formula & system & method & remark & result \\
\hline
a parallel bilayer of MgCl2 on H-MoTe2 in AbA AbC stacking & sites lettered from the bottom, anions in capitals, strained to a common lattice & rev-vdW-DF2 & not checked against measurements; sensitive to the choice of valence shells & energy relative to AbA BcA stacking 49.29 meV per unit cell; interlayer spacing between the facing atomic planes 3.919 Å \\
parallel bilayer of CdI2-type ZnCl2 on H-MoTe2 with its upper layer shifted 7/12 of the cell's long diagonal from AbA AbC stacking & sites lettered from the bottom, anions in capitals, strained to a common lattice, AbA BcA is at 1/3 & r2SCAN+rVV10 & not checked against measurements & energy relative to AbA BcA stacking 13.10 meV per unit cell; interlayer spacing between the facing atomic planes 3.520 Å; electrostatic potential step (vacuum above minus below) 134.5 mV \\
parallel bilayer of ZrS2 on H-MoTe2 with its upper layer shifted 5/12 of the cell's long diagonal from AbA AbC stacking & sites lettered from the bottom, anions in capitals, strained to a common lattice, AbA BcA is at 1/3 & r2SCAN+rVV10 & not checked against measurements; rough, as the gap is nearly or fully closed & energy relative to AbA BcA stacking 12.12 meV per unit cell; interlayer spacing between the facing atomic planes 3.299 Å; electrostatic potential step (vacuum above minus below) -272.4 mV \\
bilayer of PtSSe (S-Pt-Se from the bottom) on H-MoTe2 with its upper layer shifted 5/6 of the cell's long diagonal from AbA AbC stacking & sites lettered from the bottom, anions in capitals, strained to a common lattice, AbA BcA is at 1/3 & r2SCAN+rVV10 & not checked against measurements & energy relative to AbA BcA stacking 76.78 meV per unit cell; interlayer spacing between the facing atomic planes 3.651 Å; electrostatic potential step (vacuum above minus below) 515.0 mV \\
a parallel bilayer of PtS2 on H-MoTe2 in AbA AbC stacking & sites lettered from the bottom, anions in capitals, strained to a common lattice & optB86b-vdW & not checked against measurements; sensitive to the choice of valence shells & energy relative to AbA BcA stacking 113.16 meV per unit cell; interlayer spacing between the facing atomic planes 3.881 Å \\
parallel bilayer of HfS2 on H-MoTe2 midway between AbA BcA and AbA CaB stacking & sites lettered from the bottom, anions in capitals, strained to a common lattice & HSE06-D3(BJ) on r2SCAN+rVV10 geometries & not checked against measurements; sensitive to the layer spacing, which this method didn't relax & energy relative to AbA BcA stacking 43.30 meV per unit cell \\
a parallel bilayer of SnS2 on H-MoTe2 in AbA CaB stacking & sites lettered from the bottom, anions in capitals, strained to a common lattice & optB86b-vdW & not checked against measurements; rough, as the gap is nearly or fully closed; sensitive to the choice of valence shells & energy relative to AbA BcA stacking 32.05 meV per unit cell; interlayer spacing between the facing atomic planes 3.275 Å \\